DFT results

According to r2SCAN-L, PdPtPTe3 (space group C2/m) has a D(E) averaged from about 0.4 eV below to about 0.4 eV above EF of 0.396 states/eV per atom. According to HISS, Te substituting for Se in BeZn3Se4 (space group P-43m) (1 in 16) has a theoretical max. energy gap near EF of 3.315 eV and a theoretical highest occupied to lowest unoccupied eigenvalue gap of 3.315 eV. At the PET-MAD-S 1.6+D3(BJ) (machine-learned potential) level, Ga3Al2SbN3As3 (space group P31m) shows a volume per atom of 16.9 A^3/atom. According to BEEF-vdW, tetragonal MgIn8 (space group I4/mmm) (remark: without LO-TO splitting) has a top zone-centre optical mode of 110 cm⁻¹. According to LDA, hexagonal Sr2NiCuSb2 (space group P-6m2) (remark: doubtful) has a D(E) averaged from about 0.4 eV below to about 0.4 eV above EF of 0.450 states/eV per atom. At the PBEsol level, Ni on the Li site (Ni_Li) (site 1 of 2) in wurtz-kesterite Li2ZnGeSe4 (sublattice concentration 1/8) shows a substitutional energy of 2.51 eV. According to PBEsol, the (10-10) face of hexagonal Ti6CoSe2 (space group P-62m) (film thickness 17.8 Å) has a workfunction of 3.73 eV. According to PBEsol, the (11-20) surface of Ca2LaAg2Ge2 (space group R-3m) (4.6 Å film) has a theoretical bandgap energy of 0.00 eV. According to OFR2, tetragonal Sr3Mg3CdLa (space group I4mm) (remark: doubtful: it includes the strain energy of another functional's geometry) has a Sr3Mg4La–Sr3Cd4La mixing energy (P4/mmm endmembers as reference) of 4.978 meV per atom. According to HSE06, the (100) face of monoclinic InCu3Au4Sn4 (space group C2/m) (film thickness 13.2 Å) has a theoretical bandgap energy of 0.00 eV. At the PBEsol level, the neutral Pd vacancy (V_Pd) (site 1 of 5) in tetragonal Y3Pd12Ag (space group P4/mmm) (vs. pure elements, 32 atoms/cell) shows an E_f of 1.76 eV. According to LDA, Rh on the Ir site (Rh_Ir) in monoclinic Y2IrSi2 (space group C2/m) (sublattice concentration 1/6) has a D(E) averaged from about 0.4 eV below to about 0.4 eV above EF of 0.614 states/eV per atom. According to r2SCAN, orthorhombic Ge5Si2 (space group Imma) (remark: doubtful: the k-points may have missed a band edge, or a crossing of bands) has a theoretical max. energy gap near EF of 0.643 eV and a theoretical highest occupied to lowest unoccupied eigenvalue gap of 0.643 eV. According to SevenNet-0 (machine-learned potential), Ge on the Ga site (Ge_Ga) in hexagonal Hf4AuGaN2 (space group P-6m2) (sublattice concentration 1/4) has a substitutional energy of -0.33 eV. According to r2SCAN, the (100) face of tetragonal ZrPS (space group P4/nmm) (film thickness 8.9 Å) has a theoretical bandgap energy of 0.00 eV. According to r2SCAN+D3(BJ), Zn on the Al site (Zn_Al) (site 2 of 4) in trigonal ordered AlTe0.5Se0.5 (space group P3m1) (sublattice concentration 1/16) (remark: doubtful: the moment doesn't fit the electron count, so bands are partly filled on this k-mesh) has a cell spin magnetic moment of 0.556 μ_B and a maximum spin magnetic moment on a single atom of 0.031 μ_B. At the r2SCAN+D3(BJ) level, the (101) face of tetragonal NaTlO2 (space group I41/amd) (film thickness 8.5 Å) shows an electron affinity (EA) of 3.50 eV. According to r2SCAN-L, the (110) surface of Cs2RbAsF6 (space group Fm-3m) (13.3 Å film) has an electron affinity (EA) of 0.81 eV. According to HLE17, orthorhombic ZrTe2 (space group Cmc21) (remark: doubtful) has a D(E) averaged from about 0.4 eV below to about 0.4 eV above EF of 0.278 states/eV per atom. According to PBEsol, CaRuGa2 (space group Pnma) has a D(E) averaged from about 0.4 eV below to about 0.4 eV above EF of 0.509 states/eV per atom, a shear modulus (VRH average) of 34.42 GPa, a Young's modulus (Voigt–Reuss–Hill average) of 92.32 GPa, a Poisson's ratio (Hill) of 0.341, a polycrystalline longitudinal elastic wave velocity vl of 4.754 km s⁻¹ and a transverse elastic wave velocity in the polycrystal of 2.335 km s⁻¹. According to LDA, orthorhombic AuInTe2 (space group Pccm) has a hole conductivity effective mass (directional harmonic mean) of 0.643 m_0. At the PBEsol level, Nb4MnFe5Al2 (space group Amm2) shows an E_form of -0.29 eV atom⁻¹. At the r2SCAN level, Ga on the In site (Ga_In) (6-fold site) in orthorhombic Ba2In2O5 (sublattice concentration 1/8) shows a substitutional energy of -0.14 eV. At the PBEsol level, the (11-20) face of hexagonal HfMoN2 (space group P-6m2) (film thickness 5.9 Å) shows a workfunction of 3.98 eV.